First-principles data

BeSb$_{2}$Sn, film with its surfaces parallel to the (110) planes, around 11 Å in thickness, indices relative to the ordered structure's axes, outermost Sb exchanged for As by HISS → theoretical smallest direct gap 0.917 eV
AsClSe in P3m1, 2D sheet, 1L by rSCAN → theoretical smallest direct gap 2.257 eV